Compound  Symmetry  System  Functional  Result
monoclinic Ag2CO3  -  at p = 12 GPa  GGA-PBEsol  modulus of rigidity (Hill average) 27.67 GPa; isotropic Young's modulus in the Voigt–Reuss–Hill (VRH) scheme 77.97 GPa; Poisson's ratio (Hill) 0.409; polycrystalline longitudinal sound velocity 5.007 km/s; aggregate shear-wave velocity VS 1.964 km/s
AgIn2AsSe2  I-4m2  -  PET-OMAD-S (machine-learned potential)  modulus of rigidity (Hill average) 17.25 GPa; isotropic Young's modulus in the Voigt–Reuss–Hill (VRH) scheme 46.57 GPa; elastic stiffness coefficient c11 80.34 GPa; elastic stiffness coefficient c12 31.28 GPa; elastic stiffness coefficient c13 44.28 GPa; elastic stiffness coefficient c33 65.05 GPa
BaCaAs2  P-6m2, #187  -  GGA-PBEsol  modulus of rigidity (Hill average) 24.03 GPa; isotropic Young's modulus in the Voigt–Reuss–Hill (VRH) scheme 60.79 GPa; elastic stiffness coefficient c11 73.23 GPa; elastic stiffness coefficient c12 34.46 GPa; elastic stiffness coefficient c13 24.86 GPa; elastic stiffness coefficient c33 73.55 GPa
HfZrN2O  I4mm, #107  -  GGA-PBEsol  modulus of rigidity (Hill average) 40.78 GPa; isotropic Young's modulus in the Voigt–Reuss–Hill (VRH) scheme 112.9 GPa; elastic stiffness coefficient c11 198.6 GPa; elastic stiffness coefficient c12 137.4 GPa; elastic stiffness coefficient c13 130.7 GPa
Nb4SnC2P  P-6m2  -  GGA-PBEsol  modulus of rigidity (Hill average) 108.0 GPa; isotropic Young's modulus in the Voigt–Reuss–Hill (VRH) scheme 274.7 GPa; elastic stiffness coefficient c11 323.5 GPa; elastic stiffness coefficient c12 104.2 GPa; elastic stiffness coefficient c13 158.4 GPa; elastic stiffness coefficient c33 320.2 GPa
TaNbRu4Pt2  I4/mmm, #139  -  SevenNet-0 (machine-learned potential)  modulus of rigidity (Hill average) 54.72 GPa; isotropic Young's modulus in the Voigt–Reuss–Hill (VRH) scheme 154.3 GPa; elastic stiffness coefficient c11 380.9 GPa; elastic stiffness coefficient c12 238.9 GPa; elastic stiffness coefficient c13 253.6 GPa; elastic stiffness coefficient c33 331.1 GPa
Rh3PdGa2  P2/m  -  SevenNet-l3i5 (machine-learned potential)  modulus of rigidity (Hill average) 45.65 GPa; isotropic Young's modulus in the Voigt–Reuss–Hill (VRH) scheme 126.4 GPa; Poisson's ratio (Hill) 0.385; polycrystalline longitudinal sound velocity 4.773 km/s; aggregate shear-wave velocity VS 2.066 km/s; elastic Debye temperature θD 285.9 K
TaTiMo10  P-1  -  EAM (force field)  modulus of rigidity (Hill average) 110.2 GPa; isotropic Young's modulus in the Voigt–Reuss–Hill (VRH) scheme 286.2 GPa; maximum phonon frequency at Γ (simulation cell) 296.2 cm-1; ΔE_mix vs. C2/m TiMo5 and C2/m TaMo5 -2.822 meV per atom; Poisson's ratio (Hill) 0.298; polycrystalline longitudinal sound velocity 6.094 km/s
Sc3Ag2Ir  P-3m1, #164  -  PET-OMAD-S (machine-learned potential)  modulus of rigidity (Hill average) 42.56 GPa; isotropic Young's modulus in the Voigt–Reuss–Hill (VRH) scheme 113.4 GPa; maximum phonon frequency at Γ (simulation cell) 243.3 cm-1; ΔE_mix vs. Pm-3m ScIr and Pm-3m ScAg -20.86 meV per atom; Poisson's ratio (Hill) 0.332; polycrystalline longitudinal sound velocity 4.507 km/s
Ca2Au3Ga  Pmm2, #25  -  PET-OMat-S (machine-learned potential)  modulus of rigidity (Hill average) 19.38 GPa; isotropic Young's modulus in the Voigt–Reuss–Hill (VRH) scheme 52.06 GPa; Poisson's ratio (Hill) 0.343; polycrystalline longitudinal sound velocity 3.010 km/s; aggregate shear-wave velocity VS 1.472 km/s; elastic Debye temperature θD 173.3 K
Ga2Al3N5  R3m  -  MACE-MPA-0 (machine-learned potential)  modulus of rigidity (Hill average) 107.0 GPa; isotropic Young's modulus in the Voigt–Reuss–Hill (VRH) scheme 267.5 GPa; elastic stiffness coefficient c11 352.1 GPa; elastic stiffness coefficient c12 105.2 GPa; elastic stiffness coefficient c13 74.67 GPa; elastic stiffness coefficient c33 393.4 GPa
BeCdSeTe  I212121  -  r²SCAN  modulus of rigidity (Hill average) 26.44 GPa; isotropic Young's modulus in the Voigt–Reuss–Hill (VRH) scheme 68.46 GPa; Poisson's ratio (Hill) 0.295; polycrystalline longitudinal sound velocity 4.096 km/s; aggregate shear-wave velocity VS 2.210 km/s
Sc2RuMg2  I4/mmm, #139  -  PET-OMat-S (machine-learned potential)  modulus of rigidity (Hill average) 34.41 GPa; isotropic Young's modulus in the Voigt–Reuss–Hill (VRH) scheme 86.26 GPa; elastic stiffness coefficient c11 145.0 GPa; elastic stiffness coefficient c12 22.81 GPa; elastic stiffness coefficient c13 43.06 GPa; elastic stiffness coefficient c33 57.57 GPa
HfZr3O8  C222, #21  -  GGA-PBEsol  modulus of rigidity (Hill average) 40.00 GPa; isotropic Young's modulus in the Voigt–Reuss–Hill (VRH) scheme 111.9 GPa; Poisson's ratio (Hill) 0.399; polycrystalline longitudinal sound velocity 6.476 km/s; aggregate shear-wave velocity VS 2.653 km/s
Sc2H2ClBr3  P3m1, #156  -  PET-MAD-S 1.6+D3(BJ) (machine-learned potential)  modulus of rigidity (Hill average) 22.96 GPa; isotropic Young's modulus in the Voigt–Reuss–Hill (VRH) scheme 56.95 GPa; elastic stiffness coefficient c11 131.1 GPa; elastic stiffness coefficient c12 33.97 GPa; elastic stiffness coefficient c13 6.70 GPa; elastic stiffness coefficient c33 38.43 GPa
Ti2MoC2Si  P-6m2, #187  -  PET-MAD-S 1.6 (machine-learned potential)  modulus of rigidity (Hill average) 113.4 GPa; isotropic Young's modulus in the Voigt–Reuss–Hill (VRH) scheme 283.3 GPa; elastic stiffness coefficient c11 318.1 GPa; elastic stiffness coefficient c12 116.2 GPa; elastic stiffness coefficient c13 134.9 GPa; elastic stiffness coefficient c33 286.4 GPa
Sc2HfZn  P4/mmm, #123  -  PET-MAD-S 1.6 (machine-learned potential)  modulus of rigidity (Hill average) 38.94 GPa; isotropic Young's modulus in the Voigt–Reuss–Hill (VRH) scheme 98.39 GPa; elastic stiffness coefficient c11 119.6 GPa; elastic stiffness coefficient c12 36.84 GPa; elastic stiffness coefficient c13 52.49 GPa; elastic stiffness coefficient c33 101.1 GPa
Co2AlNi2  C2/m, #12  -  SevenNet-0 (machine-learned potential)  modulus of rigidity (Hill average) 61.48 GPa; isotropic Young's modulus in the Voigt–Reuss–Hill (VRH) scheme 167.1 GPa; Poisson's ratio (Hill) 0.359; polycrystalline longitudinal sound velocity 5.981 km/s; aggregate shear-wave velocity VS 2.808 km/s; elastic Debye temperature θD 421.0 K
LaHTeS  Pm, #6  -  MACE-MPA-0 (machine-learned potential)  modulus of rigidity (Hill average) 13.30 GPa; isotropic Young's modulus in the Voigt–Reuss–Hill (VRH) scheme 33.96 GPa; maximum phonon frequency at Γ (simulation cell) 2540 cm-1; Poisson's ratio (Hill) 0.276; polycrystalline longitudinal sound velocity 3.055 km/s; aggregate shear-wave velocity VS 1.698 km/s
NbS2IBr  P-1, #2  -  rVV10  modulus of rigidity (Hill average) 13.07 GPa; isotropic Young's modulus in the Voigt–Reuss–Hill (VRH) scheme 33.41 GPa; Poisson's ratio (Hill) 0.278
Mg4HgO5  I4/m, #87  -  LDA  modulus of rigidity (Hill average) 94.05 GPa; isotropic Young's modulus in the Voigt–Reuss–Hill (VRH) scheme 236.0 GPa; elastic stiffness coefficient c11 270.3 GPa; elastic stiffness coefficient c12 101.7 GPa; elastic stiffness coefficient c13 106.2 GPa
LaYSe4  C2/m, #12  -  HISS  modulus of rigidity (Hill average) 22.66 GPa; isotropic Young's modulus in the Voigt–Reuss–Hill (VRH) scheme 60.52 GPa; maximum phonon frequency at Γ (simulation cell) 310.8 cm-1; Poisson's ratio (Hill) 0.335; polycrystalline longitudinal sound velocity 4.151 km/s; aggregate shear-wave velocity VS 2.066 km/s
Sc2SSe2  Immm, #71  -  GGA-PBEsol  modulus of rigidity (Hill average) 36.89 GPa; isotropic Young's modulus in the Voigt–Reuss–Hill (VRH) scheme 90.59 GPa; Poisson's ratio (Hill) 0.228; polycrystalline longitudinal sound velocity 4.999 km/s; aggregate shear-wave velocity VS 2.968 km/s
Cs3Ag2I  P4/mmm, #123  -  SevenNet-l3i5 (machine-learned potential)  modulus of rigidity (Hill average) 3.98 GPa; isotropic Young's modulus in the Voigt–Reuss–Hill (VRH) scheme 10.64 GPa; elastic stiffness coefficient c11 14.87 GPa; elastic stiffness coefficient c12 6.39 GPa; elastic stiffness coefficient c13 7.92 GPa; elastic stiffness coefficient c33 28.65 GPa
RbCdIrCl6  P312, #149  -  GGA-PBEsol  modulus of rigidity (Hill average) 7.43 GPa; isotropic Young's modulus in the Voigt–Reuss–Hill (VRH) scheme 19.64 GPa; elastic stiffness coefficient c11 38.51 GPa; elastic stiffness coefficient c12 20.03 GPa; elastic stiffness coefficient c13 11.45 GPa; elastic stiffness coefficient c33 18.47 GPa
FeRuSi8  Cmmm, #65  -  SevenNet-0 (machine-learned potential)  modulus of rigidity (Hill average) 21.43 GPa; isotropic Young's modulus in the Voigt–Reuss–Hill (VRH) scheme 60.40 GPa; Poisson's ratio (Hill) 0.409; polycrystalline longitudinal sound velocity 5.702 km/s; aggregate shear-wave velocity VS 2.234 km/s; elastic Debye temperature θD 307.3 K
AuIrO2  P63/mmc, #194  -  SevenNet-l3i5 (machine-learned potential)  modulus of rigidity (Hill average) 34.15 GPa; isotropic Young's modulus in the Voigt–Reuss–Hill (VRH) scheme 96.91 GPa; elastic stiffness coefficient c11 259.6 GPa; elastic stiffness coefficient c12 191.8 GPa; elastic stiffness coefficient c13 162.9 GPa; elastic stiffness coefficient c33 244.1 GPa
Sr2SbSnAs  P21/m, #11  -  PET-MAD-S 1.6 (machine-learned potential)  modulus of rigidity (Hill average) 14.36 GPa; isotropic Young's modulus in the Voigt–Reuss–Hill (VRH) scheme 37.67 GPa; Poisson's ratio (Hill) 0.312; polycrystalline longitudinal sound velocity 3.340 km/s; aggregate shear-wave velocity VS 1.746 km/s; elastic Debye temperature θD 178.4 K
ScInGaAl  Pmmm  -  SevenNet-l3i5 (machine-learned potential)  modulus of rigidity (Hill average) 23.23 GPa; isotropic Young's modulus in the Voigt–Reuss–Hill (VRH) scheme 62.48 GPa; Poisson's ratio (Hill) 0.345; polycrystalline longitudinal sound velocity 4.217 km/s; aggregate shear-wave velocity VS 2.052 km/s; elastic Debye temperature θD 255.9 K
Cd3Zn2Se2Te3  R3m, #160  -  PET-OMat-S (machine-learned potential)  modulus of rigidity (Hill average) 16.46 GPa; isotropic Young's modulus in the Voigt–Reuss–Hill (VRH) scheme 43.51 GPa; elastic stiffness coefficient c11 66.31 GPa; elastic stiffness coefficient c12 29.21 GPa; elastic stiffness coefficient c13 25.20 GPa; elastic stiffness coefficient c33 73.91 GPa
CsTl2BiF6  R3, #146  -  PET-MAD-S 1.6 (machine-learned potential)  modulus of rigidity (Hill average) 3.62 GPa; isotropic Young's modulus in the Voigt–Reuss–Hill (VRH) scheme 10.28 GPa; elastic stiffness coefficient c11 36.87 GPa; elastic stiffness coefficient c12 31.59 GPa; elastic stiffness coefficient c13 12.93 GPa; elastic stiffness coefficient c33 20.80 GPa
Mg3Hf2TiIr3Al3  Imm2  -  GGA-PBEsol  modulus of rigidity (Hill average) 70.90 GPa; isotropic Young's modulus in the Voigt–Reuss–Hill (VRH) scheme 184.7 GPa; maximum phonon frequency at Γ (simulation cell) 385.4 cm-1; ΔE_mix vs. F-43m MgTiIrAl and F-43m MgHfIrAl 1.179 meV per atom; Poisson's ratio (Hill) 0.302; polycrystalline longitudinal sound velocity 5.003 km/s